Formula & System & Functional & Remark & Result \\
\hline
product adduct in the gas-phase ligand-exchange reaction of Ta(CH$_{3}$)$_{3}$Br$_{2}$ with Al(CH$_{3}$)$_{3}$ to give Ta(CH$_{3}$)$_{4}$Br and Al(CH$_{3}$)$_{2}$Br & S = 0 & ωB97X-D3(BJ) & - & ΔS with respect to the free reactants at 298 K and 1 bar -193.0 J/(mol K); length of the additional Br-Al bond between the two reactants 2.43 Å; Mayer bond order (MBO) of the additional Br–Al bond linking the reactants 0.64; Hirshfeld charge of the first reactant fragment 0.13 e \\
monoclinic hafnium dioxide & complex of a substitutional Ba impurity at the Hf site and interstitial Li, charge 0, spin 1/2, about C1 symmetry, nucleus: O with 1 O at 2.06 Å and 3 Hf at 2.13 to 2.30 Å, with the most spin & DFT-HSE06 & this charge is never the stable one & isotropic hyperfine interaction with the oxygen-17 nucleus -78.1 MHz; anisotropic ¹⁷O hyperfine coupling constant b (A∥ = a + 2b) -98.8 MHz; oxygen-17 quadrupole coupling constant (QCC) -8.83 MHz; EFG asymmetry parameter η 0.16; net unpaired spin inside the atomic Voronoi polyhedron 0.600 electrons; spin-up minus spin-down s occupation in the atom's PAW sphere 0.014 electrons \\
one Ni adatom at the triangular-microfaceted B step of the Ru(0001) surface & - & transition-state theory on PBEsol & the same calculation in r2SCAN+rVV10 missed its lab check on barriers & adatom jump rate per path on the terrace at 25 °C 2.6e+07 s⁻¹; adatom jump rate per path on the terrace at 100 °C 2.7e+08 s⁻¹; adatom jump rate per path on the terrace at 250 °C 4.1e+09 s⁻¹; adatom jump rate per path on the terrace at 400 °C 1.8e+10 s⁻¹ \\
reaction SiH3N(CH3)2* → N(CH3)2* + SiH3* on Si-terminated PtSi(011) (axes b < a < c) precovered with 3.8 CH3 per nm² & in-plane cell area 1.58 nm² & harmonic transition-state theory on r²SCAN+rVV10//rev-vdW-DF2 & the same calculation in rev-vdW-DF2 missed its lab check on clean surfaces' barriers; any barrier to entering the layer is left out; may be too fast, as any rise to the separated fragments isn't counted & log₁₀ of the reaction probability per gas-surface collision at 300 °C, without blocking by the layer 0.0 \\
amorphous HfO2 on amorphous In2O3 & O atom (bonded to 4 In at 2.16 to 2.27 Å; 2.8 Å from the defect's centre; 4.8 Å into the amorphous In2O3 from the interface) at an O vacancy with added 2 F (charge 0; 5.5 Å into the amorphous In2O3 from the interface) in a stack & DFT-HSE06 & one small model of the interface; includes a wider rearrangement of the stack & ground-state intrinsic atomic orbital charge q$_{IAO}$ of O -0.79 e \\
the gas-phase dissociation YCl2(OtBu)⁺ → YCl2⁺ + OtBu & - & ωB97M-V//ωB97X-D3(BJ) & not checked against measurements & dissociation energy at 0 K 2.45 eV \\
amorphous In-Zn-O with In:Zn = 1:3 & O atom (bonded to 4 Zn; 3.27 Å from the defect) at an O vacancy (charge +2; the missing O was bonded to 2 In and 2 Zn; nearest metals Zn at 2.1 Å, Zn at 2.5 Å, In at 2.5 Å, Zn at 2.9 Å and In at 2.9 Å) & DFT-r2SCAN & such values missed their lab check; a learned potential made the glass; includes a lasting rearrangement of the glass & ¹⁷O quadrupole coupling C_Q (eQV_zz/h) 2.59 MHz; EFG asymmetry parameter η 0.68 \\
clean wz-ZnO(10-10) surface & ordered monolayer of the thiol C12H23F3S (R-SH → RS* + H*, R = 12,12,12-trifluorododecyl, H* on a surface anion), coverage 3.98 molecules nm⁻², 2 per surface cell & rev-vdW-DF2 & - & no. of gauche bonds in tails 0 per cell; average number of bonds to the surface 1.5 per molecule; average length of the bonds between the molecule's sulfur and surface zinc 2.34 Å \\